{"formula": "amorphous InGaZnO_x (In/Ga/Zn molar ratio 2/3/1)", "case": "In atom (bonded to 6 O; 3.92 Å from the defect) at interstitial H (charge +1; as a hydroxyl; nearest metals Ga at 2.4 Å, Ga at 2.6 Å, In at 2.7 Å, Ga at 2.8 Å and Ga at 3.0 Å)", "xc": "LAK on r2SCAN geometries", "remark": "such values missed their lab check, which had only other elements; a learned potential made the glass", "quadrupole coupling C_Q of ¹¹⁵In [MHz]": -188}
{"formula": "amorphous InGaZnO_x (In/Ga/Zn molar ratio 2/1/3)", "case": "In atom (bonded to 5 O; 3.08 Å from the defect) (the higher in coupling of 2 such) at an O vacancy with one H 3.6 Å away (charge -1; as H on metal; the missing O was bonded to 1 In, 2 Ga and 1 Zn; the metals nearest to the vacant site are Ga at 1.3 Å, In at 1.7 Å, Zn at 2.7 Å, Ga at 3.1 Å and Zn at 3.3 Å)", "xc": "HSE06 on r2SCAN geometries", "remark": "such values missed their lab check, which had only other elements; a learned potential made the glass; metals trap two of the electrons, and in HSE06 such forms are almost never as stable as charge +1", "quadrupole coupling C_Q of ¹¹⁵In [MHz]": 199}
{"formula": "amorphous In-Ga-O with In:Ga = 2:1", "case": "In atom (bonded to 5 O; 3.08 Å from the defect) at an O vacancy holding one H (charge -1; as H on metal; the missing O was bonded to 2 In and 1 Ga; nearest metals Ga at 1.6 Å, In at 1.9 Å, In at 2.4 Å, In at 3.1 Å and Ga at 3.1 Å)", "xc": "LAK on r2SCAN geometries", "remark": "such values missed their lab check, which had only other elements; a learned potential made the glass; metals trap two of the electrons, and in HSE06 such forms are almost never as stable as charge +1", "quadrupole coupling C_Q of ¹¹⁵In [MHz]": -180}
{"formula": "amorphous InGaZnO_x (In/Ga/Zn molar ratio 3/2/1)", "case": "In atom (bonded to 5 O; 3.90 Å from the defect) at an O vacancy holding two H (charge +2; as one H on metal and a hydroxyl; the missing O was bonded to 3 In and 1 Ga; nearest metals In at 2.1 Å, In at 2.2 Å, Ga at 2.4 Å, In at 2.4 Å and Ga at 3.7 Å)", "xc": "LAK on r2SCAN geometries", "remark": "such values missed their lab check, which had only other elements; a learned potential made the glass", "quadrupole coupling C_Q of ¹¹⁵In [MHz]": -85}
{"formula": "amorphous In-Ga-O with In:Ga = 1:2", "case": "In atom (bonded to 6 O at 2.10 to 2.36 Å), melt-quench model no. 7, without defects", "xc": "LAK on r2SCAN geometries", "remark": "such values missed their lab check, which had only other elements; a learned potential made the glass", "quadrupole coupling C_Q of ¹¹⁵In [MHz]": 248}
{"formula": "amorphous In-Zn-O with In:Zn = 1:3", "case": "In atom (bonded to 6 O; 3.74 Å from the defect) at an O vacancy with one H 4.1 Å away (charge -1; as H on metal; the missing O was bonded to 1 In and 3 Zn; the metals nearest to the vacant site are In at 1.4 Å, Zn at 1.8 Å, Zn at 2.1 Å, Zn at 2.7 Å and Zn at 3.3 Å)", "xc": "r²SCAN", "remark": "such values missed their lab check, which had only other elements; a learned potential made the glass; it may ionize in a larger cell; metals trap two of the electrons, and in HSE06 such forms are almost never as stable as charge +1", "quadrupole coupling C_Q of ¹¹⁵In [MHz]": 70, "field-gradient asymmetry η": 0.67}
{"formula": "amorphous InGaZnO_x (In/Ga/Zn molar ratio 5/1/3)", "case": "In atom (with a share of the trapped electrons; neighbours O at 2.16, 2.33, 2.41 and 2.51 Å; nearest metal In at 2.86 Å; 2.0 Å from the defect) at an O vacancy holding one H (charge -1; as H on metal; the missing O was bonded to 3 In and 1 Zn; nearest metals In at 2.0 Å, In at 2.0 Å, Zn at 2.3 Å, In at 2.5 Å and In at 3.7 Å)", "xc": "r²SCAN", "remark": "such values missed their lab check, which had only other elements; a learned potential made the glass; it may ionize in a larger cell; metals trap two of the electrons, and in HSE06 such forms are almost never as stable as charge +1", "quadrupole coupling C_Q of ¹¹⁵In [MHz]": -320, "field-gradient asymmetry η": 0.57}
{"formula": "amorphous InGaZnO_x (In/Ga/Zn molar ratio 4/1/1)", "case": "In atom (neighbours O at 2.07, 2.14, 2.14, 2.17 and 2.26 Å; nearest metal In at 3.25 Å; 2.89 Å from the defect) at interstitial H (charge +1; as a hydroxyl; nearest metals Ga at 2.7 Å, In at 2.7 Å, In at 2.8 Å, In at 2.9 Å and In at 3.0 Å)", "xc": "r²SCAN", "remark": "such values missed their lab check, which had only other elements; a learned potential made the glass; includes a lasting rearrangement of the glass", "quadrupole coupling C_Q of ¹¹⁵In [MHz]": -256, "field-gradient asymmetry η": 0.82}